## amorphous SiO2 with 4.1 OH per nm², gain peak (mostly the antisymmetric C-H stretch of CH3 bonded to N) in the infrared difference spectrum (after less before, reacting groups only, field normal to the surface, 20 cm-1 line width) of the step O-H* + SiMe2(NMe2)2 → O-SiMe(NMe2)2* + CH4, 1.5 nm² cell
r2SCAN+rVV10 results
remark: not checked against measurements; one small patch, and a learned potential made the glass; the product may have lower forms
IR intensity gained per cell (single-line equivalent at equal height): 7.1 km/mol

## H-terminated Si(110) (apart from the reaction site), gain peak (mostly the Si-H stretch of SiH bonded to three Si) in the infrared difference spectrum (after less before, reacting groups only, field normal to the surface, 20 cm-1 line width) of the step Si2H5* → SiH* + SiH4(g) (at two bonded surface atoms (Si-Si2H5 and Si-H)), cell area 1.3 nm²
r2SCAN+rVV10 results
remark: not checked against measurements; this method's intensities are noisy on Si and Ge, and weak ones by twofold or more; the product may have lower forms
IR intensity gained per cell (single-line equivalent at equal height): 2.4 km/mol

## β-Si₃N₄(0001) with surface densities of 6.0 nm⁻² for NH₂ and 6.0 nm⁻² for NH, gain peak (mostly the N-H stretch of hydrogen-bonded NH2 bonded to Si) in the infrared difference spectrum (after less before, reacting groups only, field normal to the surface, 20 cm-1 line width) of the step N-H* + Hf(NMe2)4 → N-Hf(NMe2)3* + HNMe2, cell area 1.5 nm²
r2SCAN+rVV10 results
remark: not checked against measurements; the product may have lower forms
IR intensity gained per cell (single-line equivalent at equal height): 66 km/mol